Ta<sub>4</sub>Nb<sub>3</sub>MoC<sub>6</sub> (Pm, no. 6) / r2SCAN / volume per atom 12.2 Å^3/atom
Ta (Pm-3n, no. 223), (001) slab, 3.3 Å thick / PBEsol / work function 4.35 eV [measured: Ta (Im-3m): work function = 4.15 eV (single crystal, (001) face)]
ordered In<sub>0.625</sub>Ga<sub>0.375</sub>P<sub>0.375</sub>Sb<sub>0.625</sub> (Pm, no. 6) / r2SCAN / mean bond length at the Ga site for 4-fold coordination 2.590 angstrom
GeSi5N8 (I-4), neutral N vacancy (next to 3 Si), 28-atom cell, from the pure elements / PBE+D3 (remark: doubtful: it includes the strain energy of another functional's geometry) / formation energy 5.26 eV